At the PBEsol level, the NiSi2(3 7 5) surface (fluorite-type, no reconstruction, stoichiometric stepped surface with (111) terraces ending in a full Si-Ni-Si layer, edge termination ranked second in stability by PBEsol at the midpoint of the chemical potential range, minimum coordination number 5 (on Si)) (remark: not checked against measurements) shows a surface energy of 1.46 J/m2.
According to r2SCAN+rVV10 on rev-vdW-DF2 geometries, an ordered monolayer of the carboxylic acid C19H38O2 (R-COOH → RCOO* + H*, R = octadecyl, H* on a surface anion) on pristine AlN(10-10) (surface density 4.32 molecules per nm², 2 in each cell) (remark: this kind of calculation missed its lab check; such changes were mostly too negative) has a change in work function on coating (the step in the vacuum level, with no band bending) of -0.62 eV.
At the r2SCAN on r2SCAN+rVV10 geometries level, a C atom (bonded to 2 F and C) of intact adsorbed hexafluorobutadiene on hydroxylated monoclinic ZrO2(-111), with 4.5 bridging OH per nm² (coverage 0.75 per nm²) shows a Bader charge of C (ground state) of 1.06 e, a Bader charge of C (with the core hole, counting its charge) of 0.27 e and an adsorbate's gain of Bader electrons with the core hole (which overstates the charge transfer) of 0.21.
At the PBEsol level, BaTiO3 (perovskite, 8 f.u.) with Nd-for-Ba substitution (×2) and Ba vacancy (×1) (lowest-energy config. found, stress = 0, SG P4mm, pseudocubic a ≤ b ≤ c) (remark: the same calculation in PBEsol on the r2SCAN+rVV10 structure missed its lab check) shows an optical permittivity along a of 6.39, an optical permittivity along b of 6.39 and an optical permittivity along c of 5.78.
At the harmonic transition-state theory on RPBE//rev-vdW-DF2 level, the dissociation step *Ir(CH2CHCH2)(CH2CHCH) → *Ir(CH2CHCH2) + *CH2CHCH on the (100) facet of Ir shows a log10 of the forward rate constant in s⁻¹ (200 °C) of 9.3, a log10 of the forward rate constant in s⁻¹ (300 °C) of 10.0, a log10 of the forward rate constant in s⁻¹ (400 °C) of 10.5 and a log10 of the backward rate constant in s⁻¹ (300 °C, per site at unit coverages) of 10.2.
According to LAK on r2SCAN geometries, a Zn atom (bonded to 4 O; 3.31 Å from the defect) at interstitial H (charge -1; as H on metal; nearest metals In at 1.8 Å, In at 2.1 Å, In at 2.8 Å, Ga at 3.1 Å and In at 3.2 Å) in In-Ga-Zn oxide (amorphous, 2:1:1 metal atomic ratio) (remark: such values missed their lab check; a learned potential made the glass; usually not the lowest form at this charge) has a quadrupole coupling C_Q of ⁶⁷Zn of 39.7 MHz.
According to PBEsol, Ge,Ti co-doped antipolar orthorhombic Pbca Hf0.5Zr0.5O2 with 6.25% Ge and 6.25% Ti on the cation sites (zero external stress, random alloy modelled by one Hf14Zr14Ge2Ti2O64 SQS) (remark: not checked against measurements) has a shortest edge of the pseudocubic cell of 4.970 Å, a middle edge of the pseudocubic cell of 5.034 Å and a longest edge of the pseudocubic cell of 5.195 Å.
According to r2SCAN+rVV10, polar o-HfO2 co-doped on the cation sublattice with Mg (3.12%) and W (3.12%) (stress-free cell, one SQS of composition Hf30MgWO64, uniform +P to -P reversal, polar ↔ spacer layers) (remark: this method missed its lab check; real films switch at far lower fields) has an intrinsic coercive field from the path's steepest slope (forward) of 12.8 MV/cm and an intrinsic coercive field from the path's steepest slope (backward) of 12.9 MV/cm.